First-principles data

An O atom (bonded to 1 In and 2 Ga; 3.28 Å from the defect) at an O vacancy (charge 0; the missing O was bonded to 2 In and 1 Ga; nearest metals Ga at 1.7 Å, In at 2.0 Å, In at 2.5 Å, Zn at 2.9 Å and In at 3.0 Å) in amorphous InGaZnO4 (cooled at 270 K/ps) was studied in HSE06 on r2SCAN geometries (remark: such values missed their lab check; a learned potential made the glass), where its ¹⁷O NMR quadrupolar coupling parameter C_Q equals 4.56 MHz.
Within LAK on r2SCAN geometries, an O atom (bonded to 2 In and 2 Zn; 3.41 Å from the defect) at an O vacancy (charge 0; the missing O was bonded to 1 In and 3 Zn; nearest metals Zn at 1.7 Å, Zn at 1.9 Å, In at 2.2 Å, Zn at 2.4 Å and Zn at 3.1 Å) in amorphous In-Zn-O with In:Zn = 1:3 (remark: such values missed their lab check; a learned potential made the glass; it may ionize in a larger cell) is found to have a ¹⁷O NMR quadrupolar coupling parameter C_Q of 0.76 MHz.
Within HSE06 on r2SCAN geometries, an O atom (bonded to 2 In and 2 Zn; 3.61 Å from the defect) at an O vacancy holding two H (charge +2; as one H on metal and a hydroxyl; the missing O was bonded to 3 In and 1 Zn; nearest metals In at 2.0 Å, In at 2.5 Å, In at 2.6 Å, Zn at 2.6 Å and In at 3.6 Å) in amorphous phase of In-Ga-Zn-O with 5:1:3 cation stoichiometry (remark: such values missed their lab check; a learned potential made the glass) is found to have a ¹⁷O NMR quadrupolar coupling parameter C_Q of 2.68 MHz.
Within HSE06 on r2SCAN geometries, an O atom (bonded to 3 In at 2.02 to 2.14 Å) in amorphous phase of In-Ga-Zn-O with 3:1:2 cation stoichiometry (defect-free, quenched sample 4) (remark: such values missed their lab check; a learned potential made the glass) is found to have a ¹⁷O NMR quadrupolar coupling parameter C_Q of 6.11 MHz.
An O atom (bonded to 2 In and 2 Ga; to 2 In and 1 Ga without the defect; 2.62 Å from the defect) at an O vacancy holding one H (charge -1; as H on metal; the missing O was bonded to 2 In and 1 Ga; nearest metals Ga at 1.6 Å, In at 1.9 Å, In at 2.3 Å, In at 3.2 Å and Zn at 3.3 Å) in amorphous phase of In-Ga-Zn-O with 1:2:1 cation stoichiometry was studied in r²SCAN (remark: such values missed their lab check; a learned potential made the glass; metals trap two of the electrons, and in HSE06 such forms are almost never as stable as charge +1), where its ¹⁷O NMR quadrupolar coupling parameter C_Q equals -3.74 MHz and its asymmetry parameter η of the electric field gradient tensor equals 0.30.